[r2SCAN+rVV10] MgSc5N6 (space group C2/m): calculated band gap = 0.00 eV
[DFT-r2SCAN] SrNi2Ga2, (101) film, about 12 Å thick, orientation given in the ordered crystal's axes, with indium in place of the outermost gallium: calculated band gap = 0.00 eV
[DFT-HSE06] LaCoC(010) slab (space group P21/c), 9.4 Å thick layer: calculated band gap = 0.00 eV
[DFT-HSE06] Cd3Zn2S2Se3(11-20) slab (space group R3m), 4.1 Å thick layer: calculated band gap = 3.11 eV
[DFT-HSE06] Ti8Si2C3N (space group Cm): calculated band gap = 0.00 eV
[DFT-HSE06] LuScMn2Ru2Si4 (space group C222): calculated band gap = 0.00 eV
[DFT-r2SCAN] PdNiSn(10-10) slab (space group P-62m), 18.4 Å thick layer: calculated band gap = 0.00 eV
[r2SCAN+D3(BJ)+SOC] Ti3Zn2Ga(110) slab (space group P4/mmm), 7.9 Å thick layer: calculated band gap = 0.00 eV
[DFT-HSE06] HfZr2C3, (10-10) film, approximately 11 Å thick, {211} in cubic notation, with silicon replacing the outermost carbon: calculated band gap = 0.00 eV
[DFT-HSE06] MoAl2(001) slab (space group Cmcm), 7.3 Å thick layer: calculated band gap = 0.00 eV [experiment: bulk MoAl2 (phase not stated): band gap = 0 eV (metallic, no gap)]
[DFT-HSE06] AlBNP(11-20) slab (space group P3m1), 4.7 Å thick layer: calculated band gap = 2.28 eV
[GAM] Ba4GeBr4 (space group C2/m): calculated band gap = 0.37 eV
[r2SCAN+D4] InAuSb2(11-20) slab (space group P3m1), 8.6 Å thick layer: calculated band gap = 0.00 eV
[HSEsol] Fe2Nb2O7(010) slab (space group C2/m), 12.1 Å thick layer: calculated band gap = 2.32 eV
[DFT-HSE06] CuNi3Sn2Sb(010) slab (space group Cm), 4.0 Å thick layer: calculated band gap = 0.00 eV
[r2SCAN+D3(BJ)-ATM] CuHfNS(11-20) slab (space group R-3m), 9.0 Å thick layer: calculated band gap = 1.14 eV
[DFT-HSE06] WMoIrAg(010) slab (space group Pmm2), 15.7 Å thick layer: calculated band gap = 0.00 eV
[DFT-HSE06] MgScPt(001) slab (space group Pnma), 8.3 Å thick layer: calculated band gap = 0.00 eV
[optB88-vdW] TaMn(110) slab (space group Pm-3m), 8.6 Å thick layer: calculated band gap = 0.00 eV
[HSE12] Fe3Al2B2 (space group Cmmm): calculated band gap = 0.00 eV
[DFT-HSE06] Au2Al (space group Pnma), (001) surface, 8.9 Å film: calculated band gap = 0.00 eV [experiment: bulk Au2Al (phase not stated): band gap = 0 eV (metallic, no gap)]
[DFT-HSE06] SrCaGe (space group F-43m): calculated band gap = 0.92 eV
[DFT-HSE06] V4SiSe8 (space group F-43m): calculated band gap = 0.00 eV
[DFT-HSE06] LaIrGe (space group P63/mmc): calculated band gap = 0.00 eV [experiment: LaIrGe (tI12 (LaPtSi), I41md): band gap = 0 eV (a metal, no gap)]